Calculated properties

Crystal  Symmetry  Case  Theory  Remark  Result
the aqueous reaction H2O + Si(OH)3(OS(O)2(OH)) → H2SO4 + Si(OH)4  -  undissociated molecules at 1 mol/L in pure water, no explicit solvent  LC-ωPBE-D3(BJ)/SMD//B3LYP-D4  checked against only a few measurements  Gibbs free energy change for the reaction at 25 °C -12.9 kJ mol⁻¹
free-standing (101) slab of polar orthorhombic (Pca21) ZrO2 with 8 cation layers  -  polar axis c, with 2 × (F⁻ added on the positive face and O replaced by F on the negative face) per 37 Å² cell  PBEsol on r2SCAN+rVV10 geometries  not checked against measurements; includes the effect of the field from its faces' net charge  surface excess energy per unit area, averaged over the top and bottom surfaces and referenced to the crystal and free HF and H2O at 0 K 0.561 J/m²; relative energy ΔE with the bulk m-phase (P21/c) and isolated HF and H2O at 0 K as reference states 214.7 meV per cation; surface charge-pair formation energy E_f with respect to the clean film (per pair, HF in, H2O out, favorable if negative) -2.829 eV
Br-covered Nb(110) (3.3 Br atoms per nm² on the terrace)  -  etch step *NbBr3 + *Br → NbBr4(g) (the Nb is an adatom, and takes Br from the terrace), 1.23 nm² cell  r2SCAN+rVV10  not checked against measurements; a higher saddle may lie on the way; other bonds change too; the open-shell product is less sure  E_a,overall (largest rise from any state to a later one, incl. desorption) 6.38 eV
polar orthorhombic ZrO2 with Ti substituting for 6.25% of the cations  -  (001) film at -2% biaxial strain, one quasi-random Zr30Ti2O64 cell, single domain, axis 1 the long one and 3 along the polarization as counted from fluorite  r2SCAN+rVV10  not checked against measurements  second-order elastic constant C44 89 GPa; second-order elastic constant C55 98 GPa; second-order elastic constant C66 144 GPa
gas-phase formation of TiHBr3 and AlH2Br from TiBr4 and AlH3 via ligand exchange  -  -  PW6B95-D3(BJ)//ωB97X-D3(BJ)  not checked against measurements  ΔH_rxn at 298 K 16.1 kJ mol⁻¹
two-atom system of uncharged Be and Tl in free space  -  lowest electronic state found, the interaction energy over the bare nuclei's repulsion  scalar-relativistic r2SCAN  not checked against measurements  screening function at an interatomic distance of 0.45 Å 0.0714; screening function at an interatomic distance of 0.5 Å 0.0589; screening function at an interatomic distance of 0.6 Å 0.0415
amorphous Al2O3 with 7.2×10¹⁴ OH/cm²  -  dicarbonyl(methylcyclopentadienyl)(nitrosyl)molybdenum adsorbed on a full inhibitor layer of acetic acid (bound by AcOH + OH* → C2H3O2* + H2O; 5.4 per nm²), less one molecule per cell,, 1.11 nm² cell  transition-state theory on optB88-vdW//r2SCAN+rVV10  not checked against measurements; one patch of a glass that a learned potential made; the reference layer relaxed to a lower form; the slab has a lower form; with estimated vibrations  Arrhenius activation energy for molecular desorption (250 °C) 1.03 eV; 150 °C rate constant for desorption as the intact molecule, as log10(k/s⁻¹) 5.6; 250 °C rate constant for desorption as the intact molecule, as log10(k/s⁻¹) 8.0; 350 °C rate constant for desorption as the intact molecule, as log10(k/s⁻¹) 9.5
tetragonal (P42/nmc) Hf0.5Zr0.5O2 with Mg on 3.12% of the cation sites and compensating vacancies on 1.56% of the O sites  -  clamped to the polar phase's (111) plane at +2% biaxial strain, in its own lowest orientation, one quasi-random Zr16Hf15MgO63 cell  r2SCAN meta-GGA  the same calculation in r2SCAN+rVV10 missed its lab check; the tetragonal cell is distorted, and is tetragonal only on average  mean static k value at fixed strain 28.6; clamped static out-of-plane κ for a fourfold axis about 55° to the film normal 27.6; lowest principal static dielectric constant at constant strain 20.2; intermediate principal value of the clamped static dielectric tensor 31.4; largest principal low-frequency dielectric constant, clamped (fixed strain) 34.1
substrate-free film of 6 cation layers cut parallel to (0001) from a wurtzite-type GaN crystal (P63mc)  -  2×2 cell, with 3 × (OH⁻ added on the positive face and H⁺ added on the negative face) per 35 Å² cell  PBEsol on r2SCAN+rVV10 geometries  not checked against measurements; sensitive to the arrangement of H  vacuum level offset ΔE_vac (positive polar face minus negative polar face) 2.65 eV
the gas-phase dissociative electron attachment e⁻ + WH2F3 → WHF3⁻ + H  -  -  ωB97M-V//ωB97X-D3(BJ)  not checked against measurements; a ground state's spin is unsure  thermochemical threshold at 0 K 0.63 eV
gaseous CH2NMe2  -  name: dimethylaminomethyl radical  B2GP-PLYP-D3(BJ)//ωB97X-D3(BJ)  -  AIE 5.47 eV
otherwise H-terminated Ge(110)  -  reaction Br* + H* → HBr(g) (recombinative desorption) at two bonded surface atoms (Ge-Br and Ge-H), 1.36 nm² cell  transition-state theory on rev-vdW-DF2//r2SCAN+rVV10  r2SCAN+rVV10 missed its lab check on barriers; the products lie above the transition state  lg(k/s⁻¹) at 300 °C -1.2; lg(k/s⁻¹) at 400 °C 1.0; lg(k/s⁻¹) at 500 °C 2.6
α-quartz SiO2  P3221  H–H defect pair (H_i–H_i), net spin 1 μB at charge -1 and 0 μB at charge -2  DD-r2SCAN  one charge is never the lowest (negative U); the pair isn't bound at some charges  (−/2−) thermodynamic transition level above the valence band edge 7.67 eV; (−/2−) thermodynamic transition level below the conduction band edge 2.91 eV
4H-SiC  -  F–Cl defect pair (F_i–Cl_C), in its lowest form at each charge  r2SCAN meta-GGA  not checked against measurements  relaxation volume of the defect with charge 0 20.1 Å^3; dE_f/dε for biaxial strain in the (001) plane, tension positive, q = 0 -524 meV/%; dE_f/dε for uniaxial stress ∥ [100] (ε > 0 in tension, q = 0, min. over orientations) -241 meV/%; strain derivative of the defect formation energy for uniaxial stress along [100] (tensile strain positive), charge state 0, maximum over defect orientations -178 meV/%
P at the Σ7 (321)[-111] symmetric tilt grain boundary in bcc W  -  interstitial, 5.32 solute atoms per nm²  r2SCAN meta-GGA  -  min. P-W interatomic distance, d_min 2.40 Å; smallest distance between two P atoms 2.74 Å; q_Bader(P solute) -1.01 e; extra boundary-normal displacement of the grains compared with the clean boundary (positive = expansion) 0.47 Å
clean (010)-oriented NiSi surface (Pnma convention, b shorter than a and c)  -  surface Ni atom (bonded to 4 Si, and to Xe of the adsorbate; 0.1 Å above the adsorbate-free surface's top heavy atom) beside reacted XeF2 (split into Xe (on Ni) and 2 × F (on Si)), coverage 0.89 per nm²  RPBE ΔSCF on r2SCAN+rVV10 geometries  its lab check passed, but had no case like this; the thin slab distorts; the surface is metastable, as it has a lower form; its calibration, in a metal, may not carry over; other products may be lower  Ni 2p3/2 XPS peak position on a Fermi-referenced binding-energy scale calibrated with one measured line 852.82 eV
CHCHCHC* on Mo(110)  -  -  rev-vdW-DF2  this method missed its lab check  formation energy referenced to gas-phase CH4 and H2 2.58 eV
RhLaAs  I41md  r2SCAN structure  LAK + Boltzmann transport with a constant relaxation time  the same calculation in r2SCAN missed its lab check on Hall coefficients for a constant mean free path; a component's sign depends on the scattering that is assumed  ordinary Hall coefficient for B ∥ a and ω_cτ ≪ 1 at 295 K (R_H < 0 for electrons) 3.56 ×10⁻¹⁰ m³/C; normal Hall coefficient at 295 K in a weak magnetic field parallel to c (negative for n-type conduction) -0.828 ×10⁻¹⁰ m³/C; ordinary Hall coefficient R_0 in the weak-field limit at 295 K, averaged over directions (negative for electron-like carriers) 2.10 ×10⁻¹⁰ m³/C
amorphous mixed oxide of indium, gallium and zinc in the atomic proportions 1:3:6  -  O atom (bonded to 1 Ga and 3 Zn at 1.87 to 2.00 Å), defect-free, quenched sample 3  HSE06 on r2SCAN geometries  such values missed their lab check; a learned potential made the glass  ¹⁷O quadrupolar coupling constant C_Q 1.49 MHz
baddeleyite-type HfO2  -  Al at the Hf position, charge -1  r2SCAN meta-GGA  such values missed their lab check, which had only other elements; the frozen core may make Hf's shifts 10 to 20% too large  initial-state ΔBE(Hf 4f) vs. defect-free crystal (single atom at r = 3.7 Å from defect center) -0.40 eV
oxygen vacancy in amorphous gallium–zinc oxide (Ga:Zn atomic ratio 1:5)  -  Fermi level at the conduction band minimum, against ½O2  HSE06 hybrid DFT  a learned potential made the glass; not checked against measurements  sample-to-sample σ of the lowest-site formation energy plus long-range migration barrier, q = +2 0.34 eV
rutile TiO2  -  (100) film strained 25% of the way to the lattice of RuO2, space group Pnnm, the ideal rutile cell's axes  DFT-LDA  the same calculation in r2SCAN+rVV10 missed its lab check; functionals disagree on whether it's polar; r2SCAN+rVV10 missed a lab check of how strain shifts anatase's soft mode; undoped rutile TiO2 comes out much too soft  soft phonon frequency for polarization along a 115 cm-1; frequency of the soft mode polarized along b 119 cm-1; c-axis soft-mode frequency 86 cm-1; proportion of the ionic dielectric response along a arising from the soft phonon 0.98; soft-mode fraction of the ionic dielectric constant along b 0.98; fraction of the c-axis ionic permittivity due to the soft mode 1
SiGe (F-43m) with Tl on 3.12% of the Si sites (7.3×10²⁰ cm⁻³)  -  ordered alloy, periodic array of neutral dopants, at the undoped r2SCAN lattice, no spin-orbit coupling  r2SCAN meta-GGA  not checked against measurements  free-hole density normalized to the dopant density (p/N_dop) 1
gas-phase dissociative electron attachment e⁻ + ZnCl(NEt2) → Zn(NEt2)⁻ + Cl  -  -  PBE0-D3(BJ)//ωB97X-D3(BJ)  not checked against measurements  thermochemical threshold at 0 K 3.35 eV